We ran r2SCAN on the (Mg_Zr–Ta_Zr) defect complex in m-zirconia and found that its binding energy (positive if they attract) (Mg_Zr(-2) + Ta_Zr(+1) → Mg_Zr–Ta_Zr(-1)) is 0.50 eV and its binding energy (positive if they attract) (Mg_Zr(-2) + Ta_Zr(0) → Mg_Zr–Ta_Zr(-2)) is 0.13 eV.

We ran HSE06 on F on O's site next to a vacancy of Hf in monoclinic HfO2 [P21/c] (remark: v_Hf(-4) may not be converged) and found that its binding energy (positive if they attract) (F_O(+1) + v_Hf(-4) → F_O–v_Hf(-3)) is 1.89 eV.

We ran HSE06 on the (Mg_Si–N_O) defect complex in quartz (silica) [P3_221] (remark: Mg_Si–N_O(-3) may not be converged; Mg_Si–N_O can rearrange into a lower defect) and found that its binding energy (positive if they attract) (Mg_Si(-2) + N_O(-1) → Mg_Si–N_O(-3)) is -2.06 eV.

When the (F_O–V_O) defect complex in HZO (HfZrO4) [Pc] (chemically ordered alloy) is calculated with HSE06, the binding energy (positive if they attract) (Fermi level at the host's own trapped hole's level) is -0.24 eV, the binding energy (positive if they attract) (Fermi level at mid-gap) is -0.24 eV, the binding energy (positive if they attract) (Fermi level at the conduction band's bottom) is 0.80 eV and the binding energy (positive if they attract) (between neutral defects) is 0.37 eV.

We ran HSE06 on the (N_C–O_C) defect complex in zinc-blende silicon carbide and found that its binding energy (positive if they attract) (Fermi level at the valence band's top) is -0.88 eV, its binding energy (positive if they attract) (Fermi level at mid-gap) is -0.88 eV, its binding energy (positive if they attract) (Fermi level at the conduction band's bottom) is -0.17 eV and its binding energy (positive if they attract) (between neutral defects) is -0.17 eV.

When the (In_Ga–V_Ga) defect complex in beta-gallium oxide [C2/m] is calculated with HSE06 (remark: In_Ga–v_Ga can rearrange into a lower defect; the host may rearrange around v_Ga(-2); v_Ga can rearrange into a lower defect), the binding energy (positive if they attract) (Fermi level at mid-gap) is 0.18 eV.